First-principles data

HISS+SOC gives lutetium scandium indium nitride (LuSc₂In₂N₅) [Imm2, orthorhombic] a calculated E_g of 2.87 eV.

r²SCAN predicts that AuCd2AlS4 [I-42m] (remark: doubtful) has a direction-averaged optical dielectric constant of 6.132 and a static refractive index n(0) averaged over directions of 2.476.

r²SCAN+D3(BJ)-ATM predicts that magnesium aluminum oxide (Mg₃Al₂O₆) [R3m, rhombohedral] has an electron effective mass of 0.37 m₀.

GGA-PBEsol predicts that ordered Sc₂TiMg₀.₅Zn₀.₅N [I4/mmm, tetragonal] (remark: doubtful: the cell and its end members may not have kept one structure) has a mixing energy relative to Sc₂TiZnN and Sc₂TiMgN in the P4/mmm structure of 11.46 meV per atom.

DFT-LDA gives magnesium tin nitride (MgSnN₂) [I4̄2d, tetragonal] a harmonic average of the effective mass of holes over crystal directions of 0.353 m₀.

HSE gives ordered Hf₀.₂₅Zr₀.₅Ti₀.₂₅O₂ [I4̄2m, tetragonal] (-1% biaxial strain in the (001) plane) a calculated E_g of 5.32 eV.

GGA-PBEsol gives ZrTiPd [I4mm] (remark: without LO-TO splitting) an ω_max(Γ) of 269 cm⁻¹.

WC predicts that strontium cadmium oxide (SrCdO₂) [P4/mmm, tetragonal] has a density of states within about 0.2 eV of the Fermi energy of 0.063 states/eV per atom.

HSE predicts that Al₅N₂P₂As [R3m, rhombohedral] has a ΔE_f of -0.63 eV atom⁻¹.

EAM (force field) gives the Co-Pt compound Co₂Pt [P3̄m1, trigonal] a largest normal-mode wavenumber at the simulation cell's Brillouin-zone center of 276.2 cm⁻¹.

SevenNet-0 (machine-learned potential) predicts that TaAlPt3 [Cmcm] (on the lattice of TaAlRu3) (remark: without LO-TO splitting) has an ω_max(Γ) of 312 cm⁻¹.

SevenNet-l3i5 (machine-learned potential) gives Y3RhIn2Al3 [P-62m] a ΔE_f of -0.67 eV atom⁻¹.